Computed values

DFT-r2SCAN gives MgSr3GeP4 (space group P2_1/c) a computed smallest valence-to-conduction band separation at the same k-point of 1.02 eV.
DFT-r2SCAN gives the (110) face of L10 iron palladium a workfunction of 4.50 eV.